crystal & symmetry & system & functional & remark & E_f [eV] \\
\hline
Hf4NiSi & P4/mcc & neutral Hf vacancy, 24-atom cell, from the pure elements & DFT (LDA) & doubtful: it includes the strain energy of another functional's geometry & 3.89 \\
tetragonal Fe2Ni3PdPt2 & P4mm & neutral Ni antisite on the Pt site, 32-atom supercell, elemental reference states & PET-OMat-S (machine-learned potential) & - & 0.16 \\
tetragonal In3Pd12W & P4/mmm & neutral Pd monovacancy (site 2 of 5), 32-atom supercell, elemental reference states & MS-B86bl & doubtful: it includes the strain energy of another functional's geometry & 1.42 \\
orthorhombic AlAu3Y4 & Pmm2 & neutral Y monovacancy (next to 4 Al and 3 Au), 32-atom supercell, elemental reference states & r2SCAN+SOC & doubtful: it includes the strain energy of another functional's geometry & 2.62 \\
triclinic CGe5Si6 & P1 & neutral Si monovacancy (site 2 of 3), 36-atom supercell, elemental reference states & hybrid DFT (HSE06) & doubtful: it includes the strain energy of another functional's geometry & 3.05 \\
orthorhombic Ba5In2Sn & Fmmm & neutral In antisite on the Sn site, 32-atom supercell, elemental reference states & DFT (r2SCAN) & - & 0.90 \\
triclinic As3In6NP2 & P1 & neutral In monovacancy (site 2 of 6), 24-atom supercell, elemental reference states & r2SCAN+D3(BJ) & - & 4.08 \\
trigonal InLaPd & P31m & neutral Pd monovacancy (next to 6 In and 3 La), 27-atom supercell, elemental reference states & DFT (PBEsol) & - & 1.90 \\
orthorhombic CdMg3O6Zn2 & C222 & neutral F in an interstitial position, 24-atom supercell, elemental reference states & SevenNet-0 (machine-learned potential) & - & -0.80 \\
hexagonal lanthanum phosphate & - & neutral O self-interstitial, 36-atom supercell, elemental reference states & DFT (LDA) & doubtful: it includes the strain energy of another functional's geometry & 1.43 \\
orthorhombic CoH3Lu & Cmcm & neutral H monovacancy (4-fold site), 30-atom supercell, elemental reference states & DFT (PBEsol) & - & 0.97 \\
orthorhombic NiPS & Pca21 & neutral Ni monovacancy, 24-atom supercell, elemental reference states & BLYP & doubtful: it includes the strain energy of another functional's geometry & 1.77 \\
A15 iron & - & neutral monovacancy (12-fold site), 32-atom supercell, elemental reference states & DFT (PBEsol) & - & 2.53 \\
tetragonal Ba2Co2LaO8Ta & P4/mmm & neutral Ba monovacancy, 28-atom supercell, elemental reference states & vdW-DF2 & doubtful: it includes the strain energy of another functional's geometry & 5.06 \\
orthorhombic CrTa5 & Cmmm & neutral Ta monovacancy (site 1 of 3), Ta-rich limit, 24-atom supercell & DFT (PBEsol) & - & 3.87 \\
triclinic Ag2SSe3SiSr & P1 & neutral Se monovacancy (site 3 of 3), 32-atom supercell, elemental reference states & OFR2 & doubtful: it includes the strain energy of another functional's geometry & 2.13 \\
triclinic Na4TiO4 (sodium orthotitanate) & P-1 & neutral H in an interstitial position, 36-atom supercell, elemental reference states & hybrid DFT (HSE06) & doubtful: it includes the strain energy of another functional's geometry & 2.00 \\
VPt2S4Te2 & P-1 & neutral Pt vacancy, 36-atom cell, from the pure elements & HSE06+D3(BJ) & doubtful: it includes the strain energy of another functional's geometry & 4.63 \\
cubic Cs2H6IrK & Fm-3m & neutral K antisite on the Cs site, 40-atom supercell, elemental reference states & SCAN & doubtful: it includes the strain energy of another functional's geometry & 0.05 \\
hexagonal AlPt5 & P-62m & neutral H in an interstitial position, Al-rich limit, 36-atom supercell & MACE-MPA-0 (machine-learned potential) & - & 0.46 \\
monoclinic Au4In & C2/m & neutral Kr in an interstitial position, In-rich limit, 30-atom supercell & r2SCAN+SOC & doubtful: it includes the strain energy of another functional's geometry & 5.57 \\
tetragonal Cu6Ge2Y & P4/mmm & neutral H in an interstitial position, 36-atom supercell, elemental reference states & PET-MAD-S 1.6 (machine-learned potential) & - & 0.29 \\
Co2Pt3Ni & P-3 & neutral Co-on-Ni antisite, 36-atom cell, from the pure elements & hybrid DFT (HSE06) & doubtful: it includes the strain energy of another functional's geometry & -0.36 \\
InGa7Se5S3 & P3m1 & neutral Ga interstitial, 48-atom cell, from the pure elements & r2SCAN+D3(BJ)-ATM & - & 2.16 \\